When the reaction O-TaCl4* + AlHMe2 → O-TaHCl3* + AlMe2Cl (ligand swap with a co-reactant; following O-H* + TaCl5 → O-TaCl4* + HCl; the grafted Ta is bonded to one O and one OH of the surface) on α-cristobalite SiO2(101) with 4.9 single silanols per nm² (1.63 nm² cell) is calculated with transition-state theory on r2SCAN+rVV10 (remark: not checked against measurements; the products lie above the transition state; the saddle may be that of another motion), the log₁₀ of the first-order rate constant for reaction from the adsorbed state, in s⁻¹, at 100 °C is 4.9, the log₁₀ of the first-order rate constant for reaction from the adsorbed state, in s⁻¹, at 200 °C is 6.6, the log₁₀ of the first-order rate constant for reaction from the adsorbed state, in s⁻¹, at 300 °C is 7.7 and the log₁₀ of the first-order rate constant for reaction from the adsorbed state, in s⁻¹, at 400 °C is 8.4.
We ran transition-state theory on ωB97M-V//r2SCAN+rVV10 on the etch step (*N)2(*NH)Si(NH2) + HF(g) + H2O(g) → (*N)(*NH)SiF(NH2) + *NH + H2O(g) (HF breaking the Si-N back bond (to *N), with H2O as the proton's relay) on (0001) surface of β-Si$_{3}$N$_{4}$ with 6.0 NH$_{2}$ nm⁻² and 6.0 NH nm⁻² (1.50 nm² cell) (remark: r2SCAN+rVV10 missed its lab check on barriers) and found that its log10 of the first-order rate constant in s⁻¹ for reaction of the adsorbed reactant at 25 °C is -27.8, its log10 of the first-order rate constant in s⁻¹ for reaction of the adsorbed reactant at 250 °C is -10.4 and its log10 of the first-order rate constant in s⁻¹ for reaction of the adsorbed reactant at 600 °C is -1.1.